First-principles data

Within r2SCAN, a free-standing [001] nanowire (d = 0.78 nm) of TiAl (P4/mmm, No. 123) (indices of the four-atom cell, 12 atoms per repeat, as Al6Ti6) (remark: not checked against measurements; magnetic here, unlike the bulk, perhaps spuriously) is found to have an energy ΔE above the bulk crystalline phase (T = 0 K) of 1.106 eV atom⁻¹ and a surface excess energy based on nominal area at 0 K of 2.14 J/m2. Within r2SCAN+rVV10, an unsupported 8-cation-layer (111) slab cleaved from ferroelectric o-HfO2 (Pca21) (polar axis c, with 4 H2O taken up on each face per 45 Å² cell) (remark: not checked against measurements) is found to have an effective coordination number (ECoN) of cation layer 7 from the positive polar face of 6.6 and an effective coordination number (ECoN) of cation layer 8 from the positive polar face of 6.6. *CH3CH2CH2CH2 → *CH3CH2CH2CH + *H on the Al/Ni-terminated NiAl(110) facet was studied in rev-vdW-DF2 (remark: this method missed its lab check), where its barrier height from the adsorbed reactant to the transition state equals 0.76 eV. The reaction AsH3(g) + H* → AsH2* + H2(g) (exchange with a surface group; the two bonds swap partners) at a surface Si atom that is rebonded to a step on stepped H-covered Si(001)-(2×1) with SB steps of the rebonded type (4.73 nm² cell) was studied in transition-state theory on r2SCAN+rVV10 (remark: not checked against measurements; a lower path may exist), where its log10 of the rate in s⁻¹ per unoccupied site for gas-phase reactant at 1 Torr crossing the barrier at 400 °C equals -10.9, its log10 of the rate in s⁻¹ per unoccupied site for gas-phase reactant at 1 Torr crossing the barrier at 600 °C equals -7.7, its log10 of the rate in s⁻¹ per unoccupied site for gas-phase reactant at 1 Torr crossing the barrier at 800 °C equals -5.6, its log10 of the rate in s⁻¹ per unoccupied site for gas-phase reactant at 1 Torr crossing the barrier at 1000 °C equals -4.1 and its log10[k(400 °C)/s⁻¹], starting from the adsorbed state equals -3.3. In-doped wurtzite AlN with In on 33.3% of cation sites ((0001) film at +1% biaxial strain, one quasi-random Al32In16N48 cell, single domain) was studied in r2SCAN+rVV10, where its clamped-ion contribution to the piezoelectric constant e33 equals -0.55 C/m2, its ionic contribution to the piezoelectric coefficient e33 equals 2.03 C/m2 and its frozen-ion elastic constant C33 equals 405 GPa. the P_Ni defect 1.7 Å beneath the Ni/Si-terminated (111) surface of NiSi (axes b < a < c, P relaxes off the site) was studied in rev-vdW-DF2 (remark: a host atom moved far off its site; metastable, as the impurity lies over 1 eV lower away from the site), where its signed vertical distance of P above the clean slab's top atoms equals -0.24 Å, its shift of P from its lattice site equals 1.68 Å, its closest phosphorus–nickel contact distance equals 2.24 Å, its closest phosphorus–silicon contact distance equals 2.27 Å, its Bader charge on P equals -0.75 e and its maximum host-atom displacement Δr_max equals 1.38 Å. Within optB88-vdW//rev-vdW-DF2, Si(CH3)3(ads) on Pt(111) (remark: the same calculation in rev-vdW-DF2 missed its lab check) is found to have a ΔE_f (vs. CH4(g), SiH4(g), H2(g)) of -1.01 eV. Within a collision-limit estimate on CCSD(T)//PBE0-D3(BJ), the gas-phase reaction SeMe(SiMe3) → SeMe + SiMe3 (remark: not checked against measurements) is found to have a common logarithm of an upper bound on the high-pressure-limit rate constant in s⁻¹ at 200 °C of -18.4, a common logarithm of an upper bound on the high-pressure-limit rate constant in s⁻¹ at 300 °C of -12.1 and a common logarithm of an upper bound on the high-pressure-limit rate constant in s⁻¹ at 400 °C of -7.6. Within ωB97M-V/SMD//B3LYP-D4, Ga–O bond cleavage in GaF2(H2O)-OGa(OH)2(H2O) (a cluster model of Ga2O3) by HF together with H3O⁺ in aqueous solution (3 further explicit waters, etchant at 1 mol/L, its parts already together, a path on which the metal first binds the new group) (remark: this method missed its lab check; the change with temperature is unreliable; the metal has fewer neighbors than in many solids, so may react far more easily than its film; the metal may hold too few waters; ωB97M-V's barriers on metals are below measured ones; forms with a further bridge, which can be much lower, were left out) is found to have a maximum Gibbs energy rise from the reactants or any minimum to a later transition state at 80 °C of 40.3 kJ mol⁻¹ and a log₁₀(k_TST/s⁻¹) per bond (80 °C, [preassociated etchant] = 1 M) of 6.9. the gas-phase reaction SnCl2(NH2)2 → SnCl(NH2)2 + Cl was studied in a collision-limit estimate on PBE0-D3(BJ) (remark: not checked against measurements), where its common logarithm of an upper bound on the high-pressure-limit rate constant in s⁻¹ at 200 °C equals -22.6, its common logarithm of an upper bound on the high-pressure-limit rate constant in s⁻¹ at 300 °C equals -15.6 and its common logarithm of an upper bound on the high-pressure-limit rate constant in s⁻¹ at 400 °C equals -10.8. the gas-phase reaction BiCl3 → BiCl2 + Cl was studied in a collision-limit estimate on CCSD(T)//PBE0-D3(BJ) (remark: not checked against measurements), where its common logarithm of an upper bound on the high-pressure-limit rate constant in s⁻¹ at 200 °C equals -15.1, its common logarithm of an upper bound on the high-pressure-limit rate constant in s⁻¹ at 300 °C equals -9.5 and its common logarithm of an upper bound on the high-pressure-limit rate constant in s⁻¹ at 400 °C equals -5.6. the aqueous cleavage of the Ge-H bond of Ge(GeH3)2(OH)-H (a cluster model of germanium) by HF2⁻ (3 further explicit waters, etchant at 1 mol/L, associative path) was studied in B3LYP-D4/C-PCM (remark: this method missed its lab check; ωB97M-V's barriers for Ge and SiGe are far above those from measured etch rates), where its G(top) − G(bottom) at 25 °C for the two points that set the ωB97M-V barrier equals 121.9 kJ mol⁻¹. Within ωB97M-V//r2SCAN+rVV10, the reaction O-H* + Mo(NMe2)4 → O-Mo(NMe2)3* + HNMe2 (Mo(NMe2)4 = tetrakis(dimethylamido)molybdenum) on a-SiO2 with an OH site density of 4.1 sites/nm² (1.45 nm² cell) (remark: not checked against measurements; one patch of a glass that a learned potential made; the slab has a lower form) is found to have a reaction energy between isolated reactants and isolated products of -1.29 eV. A C atom (in C3H9Si; bonded to 3 H and Si; one of 3 alike) of reacted SiMe3Cl (split into C3H9Si (on O) and Cl (on In)) on bare bixbyite In2O3(111) (coverage 0.56 per nm²) was studied in PBEsol ΔSCF on r2SCAN+rVV10 geometries (remark: not checked against measurements; other products may be lower), where its C 1s CLS (ref.: C bonded to 3 H and 1 Si in gas-phase TMSCl) equals -1.40 eV. Within r2SCAN+rVV10, one Mo atom on free-standing graphene with a divacancy whose 4 rim atoms are replaced by N and O in turn (remark: this method missed its lab check) is found to have an E_TS (through-sheet penetration, free atom = 0) of -2.59 eV, a transition-state energy of through-layer migration, bulk molybdenum as reference of 3.41 eV and an energy difference between the penetration transition state and an adatom on the pristine sheet, positive if the transition state is higher of -2.29 eV. Within r2SCAN, the recoil ejection of Al from the surface of bare α-Al2O3(1-102) (kick along the outward normal to the Al atom, which has 5 Al-O bonds to the surface and lies 0.41 Å below the highest atom, 1.22 nm² cell at 0 K) is found to have a mean length of its Al-O bonds to the surface (before the kick) of 1.87 Å, an atoms-in-molecules (AIM) charge on the kicked Al before the impulse of 2.49 e and a pre-recoil average Bader net charge of the oxygen atoms bonded to it of -1.66 e. Within HSE06 on r2SCAN geometries, a Ga atom (bonded to 4 O; 3.23 Å from the defect) at an O vacancy holding two H (charge 0; as two H on metals; the missing O was bonded to 4 Ga; nearest metals Ga at 1.8 Å, Ga at 2.1 Å, Ga at 2.2 Å, Ga at 2.3 Å and Ga at 3.2 Å) in Ga2O3 with an amorphous structure (remark: such values missed their lab check; a learned potential made the glass) is found to have a NQCC C_Q for Ga-71 of 24.9 MHz. Within ωB97M-V//ωB97X-D3(BJ), gaseous Si(OMe)(OEt) (name: ethoxo(methoxo)silicon) is found to have a ground-state spin multiplicity (2S + 1) of 1. Within r2SCAN+rVV10, wurtzite AlN co-doped with Mg (8.33% of cation sites) and Hf (8.33% of cation sites) ((0001) film at +1% biaxial strain, one quasi-random Al40Mg4Hf4N48 cell) is found to have an average Born effective charge of N perpendicular to the c axis of -2.58 e and a mean Born effective charge of nitrogen parallel to the c axis of -2.80 e. an isolated pair of neutral Sc and Tl atoms (lowest electronic state found, relative to the separate atoms) was studied in scalar-relativistic Hartree-Fock (remark: not checked against measurements; lacks spin-orbit coupling, which matters here), where its pair interaction energy at an interatomic distance of 1.6 Å equals 20.80 eV, its pair interaction energy at an interatomic distance of 1.8 Å equals 10.59 eV, its pair interaction energy at an interatomic distance of 2 Å equals 5.353 eV, its pair interaction energy at an interatomic distance of 2.2 Å equals 2.505 eV, its pair interaction energy at an interatomic distance of 2.4 Å equals 1.118 eV and its pair interaction energy at an interatomic distance of 2.6 Å equals 0.416 eV. Within RPBE, diffusion of the Si vacancy along the coincidence interface of Si-terminated CoSi2(111) with N-terminated WC-type TaN(0001) (matched at 7:12 surface cells, rotated by 10.9°, TaN strained by -2.2% and -2.2%) (remark: the same calculation in r2SCAN missed its lab check; an idealized interface; a lower structure may exist; the clean interface may be only metastable) is found to have a defect segregation energy with respect to bulk CoSi2 (negative = bound) of -1.26 eV. the (116)[1-10] STGB in C11b MoSi2 was studied in r2SCAN, where its distance from the center of the largest interstitial hole to the nearest nucleus equals 1.92 Å. Within PBE0-D3(BJ)//ωB97X-D3(BJ), dissociative electron ionisation of an isolated MoClBr2 molecule giving neutral MoClBr, Br⁺ and 2 outgoing electrons (remark: not checked against measurements) is found to have a thermodynamic energy threshold E_thr at 0 K of 15.09 eV. Within PBEsol, the band of the symmetric C-H stretch of CH3 bonded to C (one mode per cell) at the reacting site after the step EtSH → SEt* + H* (EtSH dissociates at a bond to H) on Ru(0001) (clean) (1.0 nm² cell) (remark: the product may have lower forms) is found to have an average length of the stretching bonds of 1.104 Å.